Simulation summary

Formula  Space group  Method  Computed band gap [eV]
TiNiPt5 intermetallic  P4/mmm  optB86b-vdW+SOC  0.00